With transition-state theory on rev-vdW-DF2//r²SCAN+rVV10 (no better than guessing on published processes), we obtain for the initial uptake of SiCl4 with no inhibitor on bare Si(100), with buckled dimers (p(2×2)) versus methylated amorphous SiO2 (a model of SiOCH), with 2.8 Si-CH3 and 1.4 OH per nm² (precursor at 10 Pa) (remark: this method missed its lab check on sticking probabilities; first steps on ideal surfaces, not a film's selectivity; one patch of a glass that a learned potential made; the limits are for a further step that takes 1 s or no time; the slab may have a lower form; this approach missed its lab check on selectivity; uptake on bare Si may be too low) a lower limit of log10 of the uptake rate on bare Si over that on SiOCH (600 °C) of 3.5 and a upper limit of log10 of the uptake rate on bare Si over that on SiOCH (600 °C) of 4.9.